Calculated properties

VO2 [Fmm2], on the lattice of TaO2; HSE06+D3(BJ); magnetic moment: 0.33 μB/atom
β-Mg2P2O7 [C2/m]; LC-ωPBE; calculated smallest direct gap: 13.61 eV; median energy of the optical transitions: 21.45 eV